DFT results

According to PBEsol at r2SCAN's lattice, Li at the In position (LiIn) in zinc-blende indium monophosphide (space group F-43m, No. 216) (defect with full tetrahedral symmetry, q = -2) has a mean bond length d_Li–P from the defect Li to its 4 nearest P atoms (64-atom host supercell, 1×1×1 k-mesh) of 2.442 Å.